First-principles data

bare Cu(111) versus amorphous SiO2 with 4.1 OH per nm², initial uptake of tetrakis(dimethylamido)hafnium after the inhibitor butylphosphonic acid (100 Pa; a full layer wherever it stays), precursor at 10 Pa; transition-state theory on rev-vdW-DF2//r2SCAN+rVV10 (no better than guessing on published processes) (remark: this method missed its lab check on sticking probabilities; first steps on ideal surfaces, not a film's selectivity; one patch of a glass that a learned potential made; the slab has a lower form; this approach missed its lab check on selectivity; uptake on Cu(111) may be too low; uptake on SiO2 is rough); log10 of the uptake selectivity for Cu(111) over SiO₂ (ratio of rates) at 150 °C: -31.4; log10 of the uptake selectivity for Cu(111) over SiO₂ (ratio of rates) at 250 °C: -25.5; log10 of the uptake selectivity for Cu(111) over SiO₂ (ratio of rates) at 350 °C: -21.5